1. WPd3 (space group Pm-3n): r2SCAN meta-GGA calculated density 13.83 g cm⁻³, average nearest-neighbor distance ⟨dNN⟩ 2.545 angstrom, unit cell dimension a 4.944 angstrom, mean bond length between the Pd site and its 14 nearest neighbours 2.873 angstrom
2. RbNaZnTe2 (space group C2/c): HSE06 hybrid DFT calculated density 3.955 g cm⁻³, average nearest-neighbor distance ⟨dNN⟩ 2.954 angstrom, unit cell dimension a 9.454 angstrom, lattice parameter b 12.70 angstrom, c lattice constant 7.373 angstrom, β angle of the conventional unit cell 125.5 °
3. VBSbO (space group P4/nmm): r2SCAN meta-GGA calculated density 5.118 g cm⁻³, average nearest-neighbor distance ⟨dNN⟩ 2.189 angstrom, unit cell dimension a 3.684 angstrom, c lattice constant 9.538 angstrom, mean bond length between the Sb site and its 4 nearest neighbours 2.361 angstrom
4. SiN2 (space group Pa-3), -2.4% biaxial strain in the (001) plane: HSE06 hybrid DFT calculated density 4.491 g cm⁻³, average nearest-neighbor distance ⟨dNN⟩ 1.575 angstrom, minimum first-shell distance around N 1.442 angstrom, longest N–X distance (X = first-shell neighbor) 1.442 angstrom, out-of-plane strain normal to (001) 0.905 %
5. Ba2IrCuCd4 (space group Amm2): r2SCAN meta-GGA calculated density 7.857 g cm⁻³, average nearest-neighbor distance ⟨dNN⟩ 2.882 angstrom, unit cell dimension a 8.138 angstrom, lattice parameter b 4.478 angstrom, c lattice constant 11.37 angstrom, mean bond length between the Cd site and its 6 nearest neighbours 2.952 angstrom
6. Fe5NiSi2 (space group P-4m2): GGA-PBEsol calculated density 7.660 g cm⁻³, average nearest-neighbor distance ⟨dNN⟩ 2.388 angstrom, unit cell dimension a 3.919 angstrom, c lattice constant 5.563 angstrom, mean bond length between the Ni site and its 8 nearest neighbours 2.413 angstrom
7. CuCNTe (space group P63mc): r2SCAN meta-GGA calculated density 3.876 g cm⁻³, average nearest-neighbor distance ⟨dNN⟩ 1.570 angstrom, unit cell dimension a 4.305 angstrom, c lattice constant 11.59 angstrom, average distance from the Te site to its first coordination shell 2.046 angstrom
8. YRhH6 (space group R-3m): r2SCAN meta-GGA calculated density 5.008 g cm⁻³, average nearest-neighbor distance ⟨dNN⟩ 1.731 angstrom, unit cell dimension a 4.421 angstrom, c lattice constant 11.62 angstrom, mean bond length between the Rh site and its 6 nearest neighbours 1.630 angstrom